Calculated properties

Formula & Symmetry & Case & Theory & EA [eV] \\
\hline
(11-20) ordered Ga0.6Al0.4P surface & R3m & 5.8 Å film & optB88-vdW & 5.0 \\